crystal & symmetry & system & theory & WF [eV] \\
\hline
HfNb$_{2}$Cu (104) & P4/nmm, #129 & - & DFT (r2SCAN) & 4.36 \\
CaGe2 & I41/amd & (112) surface & DFT (PBEsol) & 3.92 \\
MgHf$_{3}$S$_{6}$ (131) & C2/m, #12 & - & r2SCAN+rVV10 & 3.85 \\
Pr2Co2Al & C2/c & (11-1) surface & DFT (r2SCAN) & 3.00 \\
ZrAu$_{3}$ (101) & Pmmn, #59 & - & r2SCAN+rVV10 & 4.98 \\
TaAu$_{2}$ (10$\bar{1}$1) & P6/mmm, #191 & - & r2SCAN+rVV10 & 4.85 \\
HfTi$_{2}$Nb$_{4}$Mo (01$\bar{1}$5) & R$\bar{3}$m, #166 & - & DFT (r2SCAN) & 4.12 \\
ScTi$_{2}$B$_{6}$ (10$\bar{1}$2) & P6/mmm, #191 & - & DFT (r2SCAN) & 3.96 \\
Hf$_{2}$CPo (0001) & P6$_{3}$/mmc, #194 & - & DFT (r2SCAN) & 4.33 \\
La$_{2}$MgSi$_{2}$S$_{2}$ (0001) & R$\bar{3}$m, #166 & - & DFT (PBEsol) & 2.65 \\
GaGe8As & Imm2 & (010) surface & DFT (r2SCAN) & 4.82 \\
VW$_{2}$Si$_{6}$ (109) & I4/mmm, #139 & - & DFT (r2SCAN) & 4.48 \\
ScTc2SiC & Cmcm & (001) surface & DFT (r2SCAN) & 3.77 \\
LiMnCuAl (110) & F$\bar{4}$3m, #216 & - & DFT (r2SCAN) & 3.76 \\
LaFe$_{3}$IrSb$_{12}$ (12$\bar{3}$2) & R$\bar{3}$, #148 & spin polarisation off & DFT (r2SCAN) & 4.24 \\
Ti$_{5}$RhSb$_{3}$ (11$\bar{2}$2) & P6$_{3}$/mcm, #193 & - & DFT (PBEsol) & 4.06 \\
TaW$_{2}$B (114) & I4$_{1}$/amd, #141 & - & DFT (r2SCAN) & 4.63 \\
ZrNb$_{6}$ (13$\bar{4}$1) & R$\bar{3}$, #148 & - & DFT (r2SCAN) & 3.51 \\
Tb$_{2}$InGe$_{2}$ (201) & P4/mbm, #127 & - & DFT (r2SCAN) & 3.86 \\
HfTiO & Cmmm & (021) surface & DFT (r2SCAN) & 3.79 \\
TaNb$_{6}$Al (321) & Pm$\bar{3}$, #200 & - & DFT (r2SCAN) & 3.68 \\
Li$_{2}$Rh$_{3}$Si$_{5}$ (021) & Ibam, #72 & - & DFT (r2SCAN) & 4.63 \\
TaP & P-6m2 & (11-20) surface & DFT (r2SCAN) & 4.21 \\
Nb3W & Immm & (103) surface & DFT (r2SCAN) & 3.76 \\